First-principles data

monoclinic zirconium dioxide (P2_1/c), Ca_Zr-Cl_O complex, charge -2, spin 1/2, on the O site with 3 Zr at a mean 2.09 Å, about C1 symmetry, nucleus: Ca with 6 O at 2.21 to 2.45 Å and 1 Cl at 2.66 Å, part of the defect, 3.63 Å from the atom with the most spin by r2SCAN on HSE06 geometries => ⁴³Ca quadrupolar coupling constant CQ -2.72 MHz, site spin magnetisation (Voronoi-cell integration) 0.001 electrons
elementary step CH3CH2CH2N(CH3)CH3* + * → CH3CHCH2N(CH3)CH3* + H* on Ni2Al3(10-11) with Al termination by r2SCAN+rVV10//rev-vdW-DF2 (remark: not checked against measurements) => reaction energy with each species adsorbed separately -0.71 eV
CHCNH2 adsorbed on η2-CuAl(001) terminated by Al and Cu (axes b < c < a) by RPBE//rev-vdW-DF2 (remark: the same calculation in rev-vdW-DF2 missed its lab check on binding energies) => harmonic-oscillator adsorption free energy at 10 Pa, 200 °C -0.57 eV, harmonic-oscillator adsorption free energy at 10 Pa, 300 °C -0.28 eV, harmonic-oscillator adsorption free energy at 10 Pa, 400 °C -0.01 eV
amorphous oxide with a metal composition of In:Ga:Zn = 3:1:2, Ga atom (bonded to 4 O; 3.17 Å from the defect) at interstitial H (charge -1; as a hydroxyl; nearest metals Zn at 2.4 Å, Zn at 2.5 Å, Ga at 2.9 Å, Ga at 3.2 Å and In at 3.3 Å) by LAK on r2SCAN geometries (remark: such values missed their lab check; a learned potential made the glass; it may ionize in a larger cell; metals trap two of the electrons, and in HSE06 such forms are almost never as stable as charge +1; includes a lasting rearrangement of the glass) => ⁷¹Ga C_Q 20.1 MHz
Ga-Zn-O in the amorphous phase (Ga:Zn at. ratio 1:1), O atom (bonded to 2 Ga and 2 Zn; 3.87 Å from the defect) at interstitial H (charge +1; as a hydroxyl; nearest metals Ga at 2.4 Å, Zn at 2.5 Å, Ga at 2.6 Å, Zn at 3.1 Å and Zn at 3.1 Å) by LAK on r2SCAN geometries (remark: such values missed their lab check; a learned potential made the glass; includes a lasting rearrangement of the glass) => oxygen-17 quadrupolar coupling C_Q 3.29 MHz
the reaction Si2H6* → 2 SiH3* on Co/Si-terminated CoSi(100) precovered with 13.7 Si per nm², 1.17 nm² cell by optB88-vdW//rev-vdW-DF2 (remark: not checked against measurements) => reaction energy with each species adsorbed separately -1.29 eV
Ga-Zn-O in the amorphous phase (Ga:Zn at. ratio 5:1), O atom (bonded to 3 Ga at 1.84 to 1.92 Å), melt-quench model no. 8, without defects by r2SCAN with semicore states (remark: such values missed their lab check; a learned potential made the glass) => oxygen-17 quadrupolar coupling C_Q 5.18 MHz
Si(111), with one OH on each top Si atom, ordered monolayer of the silanetriol C18H40O3Si (O-H* + R-Si(OH)3 → O-Si(OH)2R* + H2O, R = octadecyl), 2-molecule cell, 3.13 molecules/nm² by optB88-vdW on rev-vdW-DF2 geometries (remark: this kind of calculation missed its lab check; such changes were mostly too negative; the silanes aren't cross-linked) => ΔWF upon coating (vacuum-level offset, band bending not included) 0.01 eV
cobalt interstitial in amorphous GeSe, ground-state site in each structural model, averaged over models by DD-PBE0 on r2SCAN geometries (remark: not checked against measurements; a learned potential made the glass; an electronic state is unsure) => ε(−/0) − Ev 0.86 eV
tantalum aluminum carbide (Ta2AlC) (P6_3/mmc), vacancy-assisted Sn migration, substituting for Al, as a complex with a vacant Al site by r²SCAN (remark: this method missed its lab check; diffusion in real samples may be far faster) => Ea for diffusion, equilibrium cv, vs. bulk Al 3.27 eV
low-density amorphous InGaZnO4 (5.24 g/cm³), O atom (bonded to 2 In and 2 Zn; 3.78 Å from the defect) at an O vacancy with one H 2.6 Å away (charge -1; as H on metal; the missing O was bonded to 2 In and 2 Zn; the metals nearest to the vacant site are In at 1.6 Å, In at 2.0 Å, Zn at 2.2 Å, Zn at 2.3 Å and Ga at 3.4 Å) by HSE06 on r2SCAN geometries (remark: such values missed their lab check; a learned potential made the glass; metals trap two of the electrons, and in HSE06 such forms are almost never as stable as charge +1) => oxygen-17 quadrupolar coupling C_Q 1.91 MHz
amorphous oxide with a metal composition of In:Ga:Zn = 2:1:2, In atom (bonded to 5 O; to 4 O without the defect; 3.70 Å from the defect) at an O vacancy (charge 0; the missing O was bonded to 2 In and 1 Zn; nearest metals In at 1.7 Å, In at 1.9 Å, Zn at 2.0 Å, Zn at 2.9 Å and Ga at 3.6 Å) by r²SCAN (remark: not checked against measurements; a learned potential made the glass; with the core hole its sign may differ) => initial-state indium 1s core-electron binding energy minus its mean value in the film without defects -0.44 eV, initial-state In 1s core-level shift (CLS) from the same atom's binding energy in the pristine structure -0.12 eV
near-interface N_O in an a-HfO2/a-SiO2 stack, at a depth of 0.7 Å in amorphous HfO2 from interface 1, with 1 Hf and 1 Si nearest neighbors by HSE (remark: one site in one model) => spin-only total magnetic moment of the supercell, charge state 0 1 μ_B, d_min of the N atom (bond to Si, q = 0) 1.721 Å, atomic charge of N in the intrinsic atomic orbital basis, charge state 0 -0.77 e, Hirshfeld spin population of the most spin-polarized atom, N, charge state 0 0.75 μ_B
bare wurtzite ZnO(10-10), reaction NH3 → NH2* + H* (dissociative adsorption), in-plane supercell area of 1.34 nm² by transition-state theory on rev-vdW-DF2//r2SCAN+rVV10 (remark: r2SCAN+rVV10 missed its lab check on barriers) => log10 surface reaction rate constant (s⁻¹, from the adsorbed state, 100 °C) 2.9, log10 surface reaction rate constant (s⁻¹, from the adsorbed state, 200 °C) 5.0, log10 surface reaction rate constant (s⁻¹, from the adsorbed state, 300 °C) 6.4, log10 surface reaction rate constant (s⁻¹, from the adsorbed state, 400 °C) 7.4
otherwise H-terminated Ge(110), reaction Si2Cl6(g) → Si2Cl5* + Cl* (dissociative adsorption) at two bonded surface atoms (bare Ge and bare Ge), A = 1.36 nm² per surface cell by transition-state theory on HSE06-D3(BJ)//r2SCAN+rVV10 (remark: r2SCAN+rVV10 missed its lab check on barriers) => log10 of the reaction rate per free site in s⁻¹ from the gas at 1 Torr and 300 °C 0.4, log10 of the reaction rate per free site in s⁻¹ from the gas at 1 Torr and 400 °C 0.4, log10 of the reaction rate per free site in s⁻¹ from the gas at 1 Torr and 500 °C 0.4, log10 k_ads→TS (k in s⁻¹) at 300 °C 7.3, log10 k_ads→TS (k in s⁻¹) at 400 °C 8.0, log10 k_ads→TS (k in s⁻¹) at 500 °C 8.5
cubic zinc telluride, point defect Sc_Zn, M_tot = 0 μ_B at q = +1, M_tot = 1 μ_B at q = 0 by DD-r2SCAN + one-dimensional multiphonon theory with HSE06 coupling (remark: other routes probably dominate; depends on where the coupling is taken; such values missed their lab check badly, and real capture can be far faster) => direct nonradiative multiphonon electron capture cross section at T = 300 K, initial charge state +1 4.4e-22 cm²